Task: estimate the optB88-vdW//rev-vdW-DF2 result for CH3CH2OH adsorbed on Mo(110) precovered with 2.3 acac per nm² (1.75 nm² cell, acac: acetylacetonate) (remark: the same calculation in rev-vdW-DF2 missed its lab check on clean surfaces; the layer has a lower arrangement that the search missed).
Answer: adsorbate binding energy (negative = attractive) -0.91 eV

Task: estimate the RPBE//rev-vdW-DF2 result for Ir(acac)3 adsorbed on Ir(111) precovered with 3.7 CH3 per nm² (1.61 nm² cell, acac: acetylacetonate) (remark: the same calculation in rev-vdW-DF2 missed its lab check on clean surfaces).
Answer: adsorbate binding energy (negative = attractive) 3.19 eV and change in adsorbate binding energy from the clean surface (positive = weakened, negative = strengthened) 1.67 eV